Simulation summary

RuNiSrGe2 (I-4m2), +1.5% biaxial strain in the (001) plane by PBEsol → calculated E_gap 0.00 eV